Simulation summary

| Compound | Space group | Theory | Volume [Å³ per atom] |
|---|---|---|---|
| InBPSb | Pmm2 | r²SCAN+D4 | 21.1 |